amorphous form of InGaZnO4, O atom (bonded to 1 In, 2 Ga and 1 Zn; 3.66 Å from the defect) at an O vacancy (charge +2; the missing O was bonded to 2 In and 2 Zn; nearest metals Zn at 2.1 Å, In at 2.3 Å, In at 2.4 Å, Zn at 2.6 Å and Ga at 3.2 Å)
functional: DFT (r2SCAN)
remark: not checked against measurements; a learned potential made the glass; without the cell's charged background, about 0.2 eV higher per unit of positive charge; with the core hole its sign may differ
initial-state O 1s binding-energy shift (relative to its element's mean in the defect-free film): 0.88 eV
initial-state O 1s binding-energy shift (relative to the same atom without the defect): 0.36 eV

formation of SiH2(CH2CH3)(N(CH3)2) and ZnH(C2H5) from SiH3N(CH3)2 and Zn(C2H5)2 by gas-phase ligand exchange
functional: PBE0-D3(BJ)//ωB97X-D3(BJ)
remark: not checked against measurements
reaction enthalpy at 298 K: -30.4 kJ/mol

molecular H2 interstitial defect in amorphous GaZnO (Ga/Zn = 2/1), mean over sites beside voids
functional: HISS + transition-state theory with r2SCAN prefactors
remark: a learned potential made the glass; not checked against measurements
log10 of the lowest-barrier hop's rate per second (charge 0, from H2 to one H on metal and a hydroxyl, at 100 °C): 0.1
log10 of the lowest-barrier hop's rate per second (charge 0, from H2 to one H on metal and a hydroxyl, at 250 °C): 3.4
log10 of the lowest-barrier hop's rate per second (charge 0, from H2 to one H on metal and a hydroxyl, at 400 °C): 5.2

amorphous multicomponent oxide with In, Ga and Zn cations in a mole ratio of 3:1:2, O atom (bonded to 3 In and 1 Zn at 2.00 to 2.24 Å), defect-free, melt-quenched sample 1
functional: LAK on r2SCAN geometries
remark: such values missed their lab check; a learned potential made the glass
quadrupole coupling C_Q of ¹⁷O: 1.63 MHz

diamond cubic Si (space group Fd-3m), Mn on Si's site, charge -2, spin 5/2, about Td symmetry, nucleus: Si with 4 Si at 2.34 to 2.36 Å, 5.96 Å from the atom with the most spin, mean of 12 alike
functional: PBEsol on HSE06 geometries
net spin on the atom (in its Voronoi cell): 0.012 electrons

isolated Bi atom on free-standing monolayer 1H-MoS2 with one Nb-for-Mo substitution
functional: rev-vdW-DF2 on r2SCAN+rVV10 geometries
remark: not checked against measurements; assumes that the spin changes freely
barrier to pass through the sheet from where it lands: 7.42 eV

NH3* + Cl* → NH2* + HCl* on Mo(110) predosed to 5.3 Cl per nm², 1.12 nm² of surface per periodic cell
functional: RPBE//rev-vdW-DF2
remark: the clean surface's value is doubtful
energy of the transition state less that on the clean surface, both relative to the gas: 0.61 eV

substitutional Cu on one Si site 4.5 Å below the Si-terminated CoSi2(111) surface
functional: r2SCAN+rVV10 on rescaled rev-vdW-DF2 geometries
remark: the same calculation in rev-vdW-DF2 missed its lab check on pure metals; the thin clean slab is slightly more stable with its upper planes slid
substitution energy (Cu taken from solid Cu, Si returned to solid Si): 1.47 eV
segregation energy (from the like site 6.1 Å deep, negative if this site is favored): -0.01 eV